Simulation summary

hydroxylated bixbyite In2O3(111) surface with 3.4 bridging OH groups per nm², surface In atom (bonded to 5 O; 1.5 Å below the adsorbate-free surface's top heavy atom) beside the adsorbed product of the step O-H* + MgCp2 → O-Mg(C5H5)* + CpH, adsorbate coverage of 0.56 per nm² / HSE06 ΔSCF on r²SCAN+rVV10 geometries (remark: its lab check passed, but had no case like this; its calibration, in a metal, may not carry over; the product may have lower forms) / core-level In 3d5/2 binding energy (from the vacuum level of the adsorbate-free surface, calibrated to one measured line) 448.82 eV
hydroxylated wurtzite ZnO(0001) (5.6 bridging OH/nm²), In atom (in C4H12InN2; bonded to 2 N, and to 2 O of the surface) of the adsorbed product of the step O-H* + In(NMe2)3 → O-In(NMe2)2* + HNMe2, adsorbate coverage of 0.92 per nm² / PBEsol ΔSCF on r²SCAN+rVV10 geometries (remark: its lab check passed, but had no case like this; the slab has an unscreened polarization field; the slab's own field lowers the top's lines by roughly 0.2 eV against the substrate's; its calibration, in a metal, may not carry over; the product may have lower forms) / core-level In 3d5/2 binding energy (from the vacuum level of the adsorbate-free surface, calibrated to one measured line) 447.07 eV